Calculated properties

When CrMo2F9 (Cmcm) is calculated with r²SCAN+U, the calculated band gap is 2.56 eV.